Formula & Symmetry & Case & Method & Remark & Work function [eV] & lab value \\
\hline
VTaC₂ & #123 & (110) surface, thickness t = 8.7 Å & DFT (PBE) & - & 3.80 & - \\
ThHg₂ & - & (112̄0) slab, roughly 7 angstroms thick & DFT (PBEsol) & - & 4.13 & - \\
AgPb & - & (110) film, about 13 Å thick, with Hg for the outermost Ag & DFT (PBE) & - & 4.10 & - \\
ordered RuP₀.₅As₀.₅ & #26 & (010) surface, thickness t = 6.5 Å & DFT (PBE) & - & 4.19 & - \\
B₂CTe & #156 & two-dimensional structure, 5-layer & PBE+rVV10L & doubtful & 3.07 & - \\
Co & - & (111) slab, roughly 8 angstroms thick & DFT (PBE) & - & 4.97 & - \\
ε-CoSi & - & (001) surface, thickness t = 8.8 Å & DFT (PBE) & - & 4.50 & CoSi (P213): work function = 4.87 eV (polycrystal) \\
SrAuSi₃ & #107 & (100) surface, thickness t = 4.4 Å & r2SCAN meta-GGA & - & 4.08 & - \\
MoP₂ & #36 & (010) surface, thickness t = 11.1 Å & r2SCAN meta-GGA & - & 4.87 & - \\
Si₂CGe & #160 & (112̄0) surface, thickness t = 6.7 Å & DFT-LDA & - & 4.64 & - \\
NbSiC₂ & #156 & (112̄0) surface, thickness t = 9.7 Å & DFT (PBEsol) & - & 3.92 & - \\
Ti₄CdAlC₂ & #187 & (112̄0) surface, thickness t = 6.1 Å & DFT (PBEsol) & - & 3.36 & - \\
Ta2NbC3 & P-3m1 & (10-10) surface, 8.2 Å film & r2SCAN meta-GGA & - & 4.21 & - \\
Zr4CP4 & I4/mmm & (100) surface, 6.9 Å film & DFT (PBEsol) & - & 4.15 & - \\
C40 NbSi2 & P6222 & (0001) surface, 8.8 Å film & r2SCAN meta-GGA & - & 3.99 & NbSi2 (P6222): work function = 4.19 eV (298 K) \\
CoNiCu & #156 & (112̄0) surface, thickness t = 4.9 Å & DFT (PBEsol) & - & 4.52 & - \\
L10 CoPt & - & (110) surface, thickness t = 3.8 Å & DFT (PBEsol) & - & 5.26 & - \\
Ti4CN3 & P4/mmm & (110) surface, 8.5 Å film & WC & - & 3.09 & - \\
AgAu & #123 & (101) surface, thickness t = 9.4 Å & DFT (PBE) & doubtful: the k-mesh, or the interpolation on it, may be too coarse & 4.95 & - \\
B19 MoIr & Pmma & (100) surface, 8.9 Å film & DFT (PBE) & - & 4.82 & - \\
rock-salt ZrN & - & (001) surface, thickness t = 18.2 Å & DFT (PBEsol) & - & 2.34 & ZrN (Fm-3m): work function = 3.9 eV \\
NbSiAs & #129 & (100) surface, thickness t = 13.9 Å & r2SCAN meta-GGA & - & 4.42 & - \\
WMo₂ & #164 & (0001) surface, thickness t = 13.6 Å & r²SCAN+rVV10 & - & 4.21 & - \\
TaVC & #156 & (112̄0) surface, thickness t = 4.5 Å & WC & - & 3.43 & - \\
TiN & #194 & (101̄0) surface, thickness t = 5.0 Å & DFT (PBE) & - & 3.20 & TiN (Fm-3m): work function = 4.5 eV (approximate value) \\
PdAu & #129 & (100) surface, thickness t = 8.6 Å & DFT (PBE) & - & 4.99 & - \\
ZrSnTe₄ & #10 & two-dimensional structure, thickness 1 layer & PBE+D3(BJ) & - & 5.13 & - \\
Ni3Ga2Sn2 & C2/m & (001) surface, 14.7 Å film & optB86b-vdW & - & 4.45 & - \\
Ti₂ZnSi & #47 & (110) surface, thickness t = 4.5 Å & DFT (PBEsol) & - & 4.35 & - \\
MgAl & #166 & (101̄0) surface, thickness t = 3.5 Å & DFT (PBE) & - & 3.76 & - \\
Al & - & (111) slab, roughly 12 angstroms thick & DFT (PBE) & - & 4.10 & - \\
SrPtIn₂ & #63 & (001) surface, thickness t = 8.0 Å & DFT (PBEsol) & - & 3.49 & - \\